Computed values

Task: estimate the rev-vdW-DF2 result for the reaction Rh(acac)(cod)* → Rh(acac)* + cod* on Rh(111) precovered with 11.4 Al per nm² (1.57 nm² cell, acac: acetylacetonate, cod: 1,5-cyclooctadiene) (remark: the layer has a lower arrangement that the search missed; the barrier may be far too high, as the path may not begin at the reactant's lowest pose; the saddle has no imaginary mode on a rigid slab; the surface itself rearranges; the search may have missed a lower arrangement of the layer).
Answer: stretched Rh-C bond length in the TS geometry (bond breaking) 3.25 Å, Bader charge on the adsorbate in the transition state (net) -3.91 e and ZPE correction to the forward barrier -0.05 eV